First-principles data

## single Co atom adsorbed at the B step edge (triangular microfacet) of Au(111)
transition-state theory on r²SCAN+rVV10 results
remark: this method missed its lab check on barriers
rate per path of descending the step by a hop (25 °C): 53000 s⁻¹
rate per path of descending the step by a hop (100 °C): 1.9e+06 s⁻¹
rate per path of descending the step by a hop (250 °C): 1.2e+08 s⁻¹
rate per path of descending the step by a hop (400 °C): 1.1e+09 s⁻¹

## one Pd adatom at the A step of Ni(111), the step with a square microfacet
transition-state theory on RPBE results
remark: the same calculation in r2SCAN+rVV10 missed its lab check on barriers
rate per path of descending the step by a hop (25 °C): 190 s⁻¹
rate per path of descending the step by a hop (100 °C): 19000 s⁻¹
rate per path of descending the step by a hop (250 °C): 3.6e+06 s⁻¹
rate per path of descending the step by a hop (400 °C): 6.5e+07 s⁻¹

## single Pd atom adsorbed at the B step edge (triangular microfacet) of Ir(111)
transition-state theory on RPBE with r²SCAN+rVV10's prefactor results
remark: the same calculation in r2SCAN+rVV10 missed its lab check on barriers
rate per path of descending the step by a hop (25 °C): 29000 s⁻¹
rate per path of descending the step by a hop (100 °C): 1.1e+06 s⁻¹
rate per path of descending the step by a hop (250 °C): 6.4e+07 s⁻¹
rate per path of descending the step by a hop (400 °C): 6.2e+08 s⁻¹

## a single Cr adatom at a B step (with a triangular microfacet) of Cu(111)
transition-state theory on r²SCAN+rVV10 results
remark: this method missed its lab check on barriers
rate per path of descending the step by a hop (25 °C): 1600 s⁻¹
rate per path of descending the step by a hop (100 °C): 100000 s⁻¹
rate per path of descending the step by a hop (250 °C): 1.2e+07 s⁻¹
rate per path of descending the step by a hop (400 °C): 1.7e+08 s⁻¹

## single Mg atom adsorbed at the B step edge (triangular microfacet) of Ru(0001)
transition-state theory on r²SCAN+rVV10 with PBEsol's prefactor results
remark: this method missed its lab check on barriers; the slab's magnetism may be an artefact
rate per path of descending the step by a hop (25 °C): 23 s⁻¹
rate per path of descending the step by a hop (100 °C): 3900 s⁻¹
rate per path of descending the step by a hop (250 °C): 1.3e+06 s⁻¹
rate per path of descending the step by a hop (400 °C): 3.4e+07 s⁻¹

## stepped W(110) surface with a single Sn adatom at a close-packed step
transition-state theory on r²SCAN+rVV10 results
remark: this method missed its lab check on barriers; the slab's magnetism may be an artefact
rate per path of descending the step by a hop (25 °C): 0.28 s⁻¹
rate per path of descending the step by a hop (100 °C): 110 s⁻¹
rate per path of descending the step by a hop (250 °C): 95000 s⁻¹
rate per path of descending the step by a hop (400 °C): 4.1e+06 s⁻¹